Computed values

At the r²SCAN level, Ni2Co2W3NbGe4 (Pm, No. 6) shows an average distance from Ni to its 4 nearest neighbors of 2.322 angstrom and an average distance from Co to its 4 nearest neighbors of 2.326 angstrom.

At the r²SCAN level, Zr2CoNiSi2 (zirconium cobalt nickel silicide) (Pmc2_1, No. 26) shows an average distance from Ni to its 4 nearest neighbors of 2.401 angstrom.

According to r²SCAN, Ni2Pd4Ge3 (nickel palladium germanide) (Amm2, No. 38) has an average distance from Ni to its 4 nearest neighbors of 2.615 angstrom.

According to r²SCAN, PtNiZr4Ge2Si2 (Cm, No. 8) has an average distance from Ni to its 4 nearest neighbors of 2.386 angstrom and an average distance from Pt to its 4 nearest neighbors of 2.455 angstrom.